[PBE] GaAlNP (R3m): density of states within about 0.4 eV of the Fermi level = 0.150 states/eV per atom
[LDA] monoclinic HgP4 (mercury phosphide) (P21/c), (010) surface plane, 7.8 Å thick film: ionization potential = 5.09 eV
[PET-OMat-S (machine-learned potential)] orthorhombic IrPt intermetallic (Pmmn), Cu-for-Pt substitution (CuPt), 1 out of 16: substitution energy = -0.16 eV
[LDA] hexagonal MgZnO2 (magnesium zinc oxide) (P-6m2), (11-20) surface plane, 7.0 Å thick film: ionization potential = 4.87 eV
[SCAN] In5GaTeSe5, sheet (remark: doubtful): ionization potential = 5.83 eV
[PBEsol] monoclinic Mg2Hg2ZnTe5 (magnesium mercury zinc telluride) (Cm), (010) surface plane, 9.0 Å thick film: mean distance to the nearest neighbour = 2.696 Å, distance between the film's outermost nuclei = 7.494 Å, shortest distance between two atoms = 2.575 Å
[r2SCAN] orthorhombic GeSi2N4 (Imma): lattice constant a = 5.577 Å, lattice constant b = 5.595 Å, lattice constant c = 7.900 Å
[HSE03] MgTiO3 (magnesium titanium oxide), (0001) slab, thickness ≈ 9 Å, Sn substituted for the outermost Mg: electron affinity = 2.59 eV
[r²SCAN+D3(BJ)] trigonal InGaS2 (indium gallium sulfide) (P-3m1): calculated widest gap near the Fermi level = 1.562 eV, calculated gap between filled and empty levels = 1.562 eV
[rSCAN] rhombohedral Cd2SSe (R3m), +0.5% in-plane biaxial strain, (0001)-oriented (pseudocubic {111}): calculated widest gap near the Fermi level = 1.130 eV, calculated gap between filled and empty levels = 1.130 eV
[HSE06@PBE] monoclinic Ga4AlAs5 (gallium aluminum arsenide) (Cm): calculated band gap = 1.41 eV [lab value: Al0.2Ga0.8As (alloy, F-43m): band gap = 1.7 eV (film, host layers of quantum well solar cell)]
[PBE] Pt2Mo-type VNi2 (001) (Immm), 11.3 Å thick film (remark: doubtful: it includes the strain energy of another functional's geometry): surface energy = 2.68 J/m2